First-principles data

Crystal  Symmetry  Method  Formation energy [eV per atom]
cubic Ni2GeS4  Fd-3m  PET-OMat-S (machine-learned potential)  -0.26